Computed values

Task: estimate the r²SCAN result for Al_Co substitutional defect at the coincidence-site interface of B20-type CoSi(001) and Ti-terminated TiN(111) (one impurity atom per 1.15 nm², near-coincidence match of 6:15 surface cells, in-plane rotation 0°, misfit accommodated by straining TiN 1.5% and -2.4%) (remark: not checked against measurements; an idealized interface, with no sites tried inside the TiN; r2SCAN probably overstates its magnetism; the host has moments that may be an artifact; the interface was relaxed in a higher electronic state; the conductor would break within itself first).
Answer: free-surface segregation energy from a substitutional site in bulk CoSi (negative if bound) (solute on the TiN fracture surface) -0.29 eV